Simulation summary

When the Sn–vacancy complex (Sn_Ga–v_Ga) in GaN (net spin 1 μB at charge -1 and 0 μB at charge -2) is calculated with DD-r²SCAN + one-dimensional multiphonon theory with HSE06 coupling (remark: from an extrapolated curve; other routes probably dominate; such values missed their lab check badly, and real capture can be far faster), the hole trapping cross-section at 300 K, direct multiphonon mechanism, trap charge -2 before capture is 5.1e-22 cm². We ran r2SCAN meta-GGA on wz-AlN:Sr,Sn with 8.33% Sr and 8.33% Sn as percentages of all cation sites (stress-free, one quasi-random Al40Sr4Sn4N48 cell) (remark: not checked against measurements) and found that its a lattice parameter is 3.210 Å and its c-axis lattice constant is 5.139 Å. When the gas-phase dissociative electron attachment e⁻ + Me2SO2 → CH3SO2CH2 + H⁻ (parent molecule: dimethyl sulfone) is calculated with ωB97M-V//ωB97X-D3(BJ) (remark: not checked against measurements), the thermochemical threshold at 0 K is 3.69 eV. When O on S's site in free-standing monolayer 1T-SnS2 is calculated with dielectric-dependent range-separated hybrid r²SCAN (remark: the defect holds the carrier little better than the perfect sheet does; such values missed their lab check), the charge-state transition level (2+/0) referenced to the VBM is 0.44 eV, the charge-state transition level (2+/0) under the CBM is 3.15 eV and the defect level ε(+2/0) with respect to the vacuum level is -7.59 eV.